First-principles data

LiLa2AuO2Se2 [P-4m2, No. 115], +0.8% biaxial strain in the (001) plane | vdW-DF-C09 | calculated smallest direct gap: 1.350 eV
Ag2RbPS4 [I-42m] | r2SCAN+SOC | calculated smallest direct gap: 2.169 eV